Relaxed structures from a DFT study of AlHI2 adsorbed on Al-terminated D023-ZrAl3(110)

They can include metastable forms and reference structures, such as a clean host or a free molecule. Learned potentials proposed many of the starting structures, and made any amorphous part.

A slab (Al67HI2Zr18), relaxed in rev-vdW-DF2 with the first 48 atoms held:
88
Lattice="12.1265 0 0 -0.2084 12.1247 0 0 0 25" pbc="T T F"
Al 6.063 0 6
Al 0.993 1.01 6
Al 8.05 2.021 6
Al 2.979 3.031 6
Al 10.036 4.042 6
Al 4.966 5.052 6
Al -0.104 6.062 6
Al 6.952 7.073 6
Al 1.882 8.083 6
Al 8.938 9.094 6
Al 3.869 10.104 6
Al 10.925 11.114 6
Al 3.529 0.505 7.417
Zr 10.662 1.439 7.417
Zr 5.437 2.602 7.417
Al 0.444 3.537 7.417
Al 7.502 4.546 7.417
Zr 2.508 5.481 7.417
Zr 9.41 6.644 7.417
Al 4.416 7.579 7.417
Al 11.474 8.588 7.417
Zr 6.481 9.523 7.417
Zr 1.256 10.685 7.417
Al 8.389 11.62 7.417
Al 6.063 0 8.834
Al 0.993 1.01 8.834
Al 8.05 2.021 8.834
Al 2.979 3.031 8.834
Al 10.036 4.042 8.834
Al 4.966 5.052 8.834
Al -0.104 6.062 8.834
Al 6.952 7.073 8.834
Al 1.882 8.083 8.834
Al 8.938 9.094 8.834
Al 3.869 10.104 8.834
Al 10.925 11.114 8.834
Zr 3.451 0.581 10.25
Al 10.584 1.516 10.25
Al 5.515 2.525 10.25
Zr 0.522 3.46 10.25
Zr 7.423 4.623 10.25
Al 2.43 5.558 10.25
Al 9.488 6.567 10.25
Zr 4.495 7.502 10.25
Zr 11.396 8.665 10.25
Al 6.403 9.599 10.25
Al 1.334 10.608 10.25
Zr 8.467 11.543 10.25
Al 6.067 0.006 11.583
Al 8.046 2.017 11.586
Al 10.04 4.037 11.572
Al 12.021 6.064 11.588
Al 1.885 8.082 11.608
Al 3.867 10.107 11.573
Al 1.005 1.021 11.717
Al 2.962 3.014 11.714
Al 4.976 5.065 11.701
Al 6.955 7.073 11.689
Al 8.961 9.109 11.721
Al 10.915 11.096 11.723
Zr 10.646 1.436 13.043
Zr 2.49 5.488 13.04
Zr 9.422 6.625 13.046
Zr 6.481 9.543 13.04
Zr 5.423 2.614 13.066
Zr 1.271 10.682 13.053
Al 0.479 3.474 13.346
Al 3.462 0.571 13.403
Al 7.421 4.625 13.435
Al 4.478 7.528 13.353
Al 8.458 11.552 13.427
Al 11.449 8.606 13.452
Al 6.068 0.021 14.237
Al 8.039 2.019 14.241
Al 10.008 4.016 14.217
Al 3.894 10.145 14.216
Al 11.982 6.001 14.325
Al 1.931 8.171 14.355
Al 0.995 1.03 14.539
Al 2.96 3.02 14.533
Al 6.964 7.104 14.477
Al 8.963 9.094 14.544
Al 10.926 11.09 14.544
Al 4.952 5.031 14.611
Al 2.413 5.983 15.778
H 2.229 7.725 16.037
I 0.212 5.527 17.207
I 4.564 5.621 17.382

A slab (Al67HI2Zr18), relaxed in rev-vdW-DF2 with the first 48 atoms held:
88
Lattice="12.1265 0 0 -0.2084 12.1247 0 0 0 25" pbc="T T F"
Al 6.063 0 6
Al 0.993 1.01 6
Al 8.05 2.021 6
Al 2.979 3.031 6
Al 10.036 4.042 6
Al 4.966 5.052 6
Al -0.104 6.062 6
Al 6.952 7.073 6
Al 1.882 8.083 6
Al 8.938 9.094 6
Al 3.869 10.104 6
Al 10.925 11.114 6
Al 3.529 0.505 7.417
Zr 10.662 1.439 7.417
Zr 5.437 2.602 7.417
Al 0.444 3.537 7.417
Al 7.502 4.546 7.417
Zr 2.508 5.481 7.417
Zr 9.41 6.644 7.417
Al 4.416 7.579 7.417
Al 11.474 8.588 7.417
Zr 6.481 9.523 7.417
Zr 1.256 10.685 7.417
Al 8.389 11.62 7.417
Al 6.063 0 8.834
Al 0.993 1.01 8.834
Al 8.05 2.021 8.834
Al 2.979 3.031 8.834
Al 10.036 4.042 8.834
Al 4.966 5.052 8.834
Al -0.104 6.062 8.834
Al 6.952 7.073 8.834
Al 1.882 8.083 8.834
Al 8.938 9.094 8.834
Al 3.869 10.104 8.834
Al 10.925 11.114 8.834
Zr 3.451 0.581 10.25
Al 10.584 1.516 10.25
Al 5.515 2.525 10.25
Zr 0.522 3.46 10.25
Zr 7.423 4.623 10.25
Al 2.43 5.558 10.25
Al 9.488 6.567 10.25
Zr 4.495 7.502 10.25
Zr 11.396 8.665 10.25
Al 6.403 9.599 10.25
Al 1.334 10.608 10.25
Zr 8.467 11.543 10.25
Al 8.048 2.022 11.575
Al 10.041 4.043 11.596
Al 12.02 6.057 11.57
Al 1.877 8.083 11.59
Al 3.873 10.107 11.587
Al 5.851 12.121 11.587
Al 1.008 1.033 11.725
Al 2.96 3.013 11.723
Al 4.962 5.052 11.697
Al 6.937 7.055 11.719
Al 8.946 9.106 11.699
Al 10.926 11.12 11.687
Zr 10.643 1.46 13.047
Zr 5.439 2.581 13.042
Zr 2.486 5.49 13.049
Zr 9.424 6.642 13.049
Zr 1.28 10.684 13.039
Zr 6.486 9.514 13.072
Al 3.464 0.568 13.415
Al 0.473 3.5 13.435
Al 7.427 4.614 13.376
Al 4.449 7.52 13.403
Al 11.401 8.686 13.35
Al 8.461 11.555 13.423
Al 8.034 2.005 14.218
Al -0.103 6.107 14.214
Al 1.869 8.095 14.246
Al 3.876 10.105 14.246
Al 5.857 12.111 14.24
Al 10.01 4.02 14.332
Al 0.999 1.033 14.543
Al 2.957 3.018 14.543
Al 4.946 5.033 14.486
Al 10.955 11.14 14.472
Al 6.868 7.092 14.633
Al 8.932 9.12 14.571
Al 9.162 6.538 15.829
H 7.417 6.699 16.247
I 9.804 4.408 17.259
I 9.668 8.737 17.327

A slab (Al67HI2Zr18), relaxed in rev-vdW-DF2 with the first 48 atoms held:
88
Lattice="12.1265 0 0 -0.2084 12.1247 0 0 0 25" pbc="T T F"
Al 6.063 0 6
Al 0.993 1.01 6
Al 8.05 2.021 6
Al 2.979 3.031 6
Al 10.036 4.042 6
Al 4.966 5.052 6
Al -0.104 6.062 6
Al 6.952 7.073 6
Al 1.882 8.083 6
Al 8.938 9.094 6
Al 3.869 10.104 6
Al 10.925 11.114 6
Al 3.529 0.505 7.417
Zr 10.662 1.439 7.417
Zr 5.437 2.602 7.417
Al 0.444 3.537 7.417
Al 7.502 4.546 7.417
Zr 2.508 5.481 7.417
Zr 9.41 6.644 7.417
Al 4.416 7.579 7.417
Al 11.474 8.588 7.417
Zr 6.481 9.523 7.417
Zr 1.256 10.685 7.417
Al 8.389 11.62 7.417
Al 6.063 0 8.834
Al 0.993 1.01 8.834
Al 8.05 2.021 8.834
Al 2.979 3.031 8.834
Al 10.036 4.042 8.834
Al 4.966 5.052 8.834
Al -0.104 6.062 8.834
Al 6.952 7.073 8.834
Al 1.882 8.083 8.834
Al 8.938 9.094 8.834
Al 3.869 10.104 8.834
Al 10.925 11.114 8.834
Zr 3.451 0.581 10.25
Al 10.584 1.516 10.25
Al 5.515 2.525 10.25
Zr 0.522 3.46 10.25
Zr 7.423 4.623 10.25
Al 2.43 5.558 10.25
Al 9.488 6.567 10.25
Zr 4.495 7.502 10.25
Zr 11.396 8.665 10.25
Al 6.403 9.599 10.25
Al 1.334 10.608 10.25
Zr 8.467 11.543 10.25
Al 8.049 2.022 11.575
Al 10.041 4.043 11.596
Al 12.021 6.057 11.57
Al 1.877 8.083 11.59
Al 3.873 10.107 11.587
Al 5.851 12.121 11.587
Al 1.008 1.034 11.725
Al 2.96 3.013 11.724
Al 4.962 5.051 11.696
Al 6.937 7.055 11.719
Al 8.946 9.106 11.699
Al 10.926 11.12 11.688
Zr 10.644 1.46 13.047
Zr 5.44 2.582 13.041
Zr 2.486 5.49 13.05
Zr 9.424 6.642 13.05
Zr 1.28 10.684 13.039
Zr 6.487 9.515 13.072
Al 3.465 0.568 13.416
Al 0.474 3.5 13.435
Al 7.427 4.615 13.374
Al 4.45 7.52 13.402
Al 11.402 8.686 13.35
Al 8.462 11.556 13.423
Al 8.034 2.006 14.217
Al -0.103 6.108 14.214
Al 1.87 8.096 14.245
Al 3.877 10.106 14.246
Al 5.857 12.111 14.24
Al 10.01 4.02 14.332
Al 0.999 1.033 14.544
Al 2.958 3.018 14.543
Al 4.947 5.033 14.484
Al 10.955 11.141 14.473
Al 6.869 7.093 14.636
Al 8.933 9.121 14.572
Al 9.166 6.538 15.829
H 7.418 6.694 16.248
I 9.806 4.407 17.258
I 9.674 8.734 17.329

A slab (Al67HI2Zr18), relaxed in rev-vdW-DF2 with the first 48 atoms held:
88
Lattice="12.1265 0 0 -0.2084 12.1247 0 0 0 25" pbc="T T F"
Al 6.063 0 6
Al 0.993 1.01 6
Al 8.05 2.021 6
Al 2.979 3.031 6
Al 10.036 4.042 6
Al 4.966 5.052 6
Al -0.104 6.062 6
Al 6.952 7.073 6
Al 1.882 8.083 6
Al 8.938 9.094 6
Al 3.869 10.104 6
Al 10.925 11.114 6
Al 3.529 0.505 7.417
Zr 10.662 1.439 7.417
Zr 5.437 2.602 7.417
Al 0.444 3.537 7.417
Al 7.502 4.546 7.417
Zr 2.508 5.481 7.417
Zr 9.41 6.644 7.417
Al 4.416 7.579 7.417
Al 11.474 8.588 7.417
Zr 6.481 9.523 7.417
Zr 1.256 10.685 7.417
Al 8.389 11.62 7.417
Al 6.063 0 8.834
Al 0.993 1.01 8.834
Al 8.05 2.021 8.834
Al 2.979 3.031 8.834
Al 10.036 4.042 8.834
Al 4.966 5.052 8.834
Al -0.104 6.062 8.834
Al 6.952 7.073 8.834
Al 1.882 8.083 8.834
Al 8.938 9.094 8.834
Al 3.869 10.104 8.834
Al 10.925 11.114 8.834
Zr 3.451 0.581 10.25
Al 10.584 1.516 10.25
Al 5.515 2.525 10.25
Zr 0.522 3.46 10.25
Zr 7.423 4.623 10.25
Al 2.43 5.558 10.25
Al 9.488 6.567 10.25
Zr 4.495 7.502 10.25
Zr 11.396 8.665 10.25
Al 6.403 9.599 10.25
Al 1.334 10.608 10.25
Zr 8.467 11.543 10.25
Al 6.051 0.004 11.577
Al 8.05 2.025 11.589
Al 10.035 4.035 11.588
Al -0.104 6.063 11.573
Al 1.869 8.102 11.647
Al 3.865 10.087 11.589
Al 1.017 1.022 11.727
Al 2.971 3.016 11.719
Al 4.98 5.066 11.719
Al 6.934 7.057 11.715
Al 8.945 9.096 11.691
Al 10.929 11.104 11.698
Zr 5.464 2.609 13.043
Zr 2.503 5.479 13.047
Zr 9.417 6.621 13.045
Zr 6.467 9.539 13.031
Zr 10.682 1.42 13.08
Zr 1.272 10.693 13.13
Al 3.527 0.57 13.322
Al 0.487 3.524 13.32
Al 11.397 8.644 13.346
Al 7.44 4.613 13.416
Al 4.461 7.553 13.409
Al 8.438 11.55 13.397
Al 6.107 0.025 14.228
Al 8.062 2.027 14.247
Al 10.028 4.021 14.25
Al 11.998 6.036 14.241
Al 1.879 7.925 14.34
Al 3.969 10.148 14.331
Al 0.982 1.153 14.543
Al 2.974 3.012 14.542
Al 4.974 5.07 14.544
Al 6.934 7.071 14.539
Al 8.907 9.07 14.475
Al 10.828 11.114 14.584
H 1.304 11.401 15.013
Al 1.361 9.841 15.918
I 3.576 10.457 17.235
I 11.371 10.469 17.378
